Computed values

Calculations on monoclinic K2CdSnO4 (C2) with a photodiode's simulation (drift-diffusion, with HSE06's gap and AMSET on r2SCAN's bands) (remark: for evenly absorbed light, since the calculation absorbs none) yield a saturation photocurrent per unit area of 263.6 A/cm².